formula & space group & functional & elastic Debye temperature θD [K] \\
\hline
HfMoN2 & #187 & GGA-PBEsol & 506.5 \\
WMoSi4 & #11 & GGA-PBE & 658.6 \\
TaNbTe8 & P422 & PET-MAD-S 1.6 (machine-learned potential) & 174.5 \\
VWCo2Si2 & Pmc21 & GGA-PBEsol & 540.4 \\
HfNbC2 & #187 & GGA-PBE & 550.0 \\
Sn2SiGeO8 & Immm & MACE-MPA-0 (machine-learned potential) & 643.4 \\
Cd8Se3STe4 & #156 & GGA-PBEsol & 160.9 \\
In3Ga2PAs4 & #44 & PET-OMAD-S (machine-learned potential) & 263.6 \\